| formula | symmetry | system | functional | result |
|---|---|---|---|---|
| epsilon-ZrH2 | - | - | DFT (r2SCAN) | in-plane ρ0 × λ (⊥ c) 20.08 10⁻¹⁶ Ω m²; ρ0 × λ (∥ c) 18.53 10⁻¹⁶ Ω m² |
| SnCu | P63/mmc, #194 | fixed AlCu cell | DFT-PBEsol | in-plane ρ0 × λ (⊥ c) 4.971 10⁻¹⁶ Ω m²; ρ0 × λ (∥ c) 7.898 10⁻¹⁶ Ω m² |
| fluorite-type AuGa2 | - | ε_[001] = +2.4%, uniaxial | DFT (r2SCAN) | in-plane ρ0 × λ (⊥ c) 10.95 10⁻¹⁶ Ω m²; ρ0 × λ (∥ c) 9.486 10⁻¹⁶ Ω m²; strain energy per atom 0.121 meV per atom; axial stress under uniaxial loading (tensile positive) 0.348 GPa |
| TaWN | P3m1 | on the lattice of TaWC | DFT (r2SCAN) | in-plane ρ0 × λ (⊥ c) 7.113 10⁻¹⁶ Ω m²; ρ0 × λ (∥ c) 5.615 10⁻¹⁶ Ω m² |
| PtCu | P63/mmc | - | DFT (r2SCAN) | in-plane ρ0 × λ (⊥ c) 8.145 10⁻¹⁶ Ω m²; ρ0 × λ (∥ c) 6.902 10⁻¹⁶ Ω m² |
| AgAl | P3m1, #156 | - | DFT (r2SCAN) | in-plane ρ0 × λ (⊥ c) 11.81 10⁻¹⁶ Ω m²; ρ0 × λ (∥ c) 13.80 10⁻¹⁶ Ω m² |
| fluorite-type NiSi2 | - | uniaxial strain ∥ [001]: -2.25%, transverse dimensions constant | DFT (r2SCAN) | in-plane ρ0 × λ (⊥ c) 13.65 10⁻¹⁶ Ω m²; ρ0 × λ (∥ c) 15.15 10⁻¹⁶ Ω m²; strain energy per atom 4.527 meV per atom; axial stress under uniaxial loading (tensile positive) -4.974 GPa |
| fluorite-type AuIn2 | - | biaxial ε∥ = -3%, (001) plane | DFT-PBEsol | in-plane ρ0 × λ (⊥ c) 11.60 10⁻¹⁶ Ω m²; ρ0 × λ (∥ c) 10.16 10⁻¹⁶ Ω m²; mean in-plane stress σ∥ (positive = tensile) -2.588 GPa |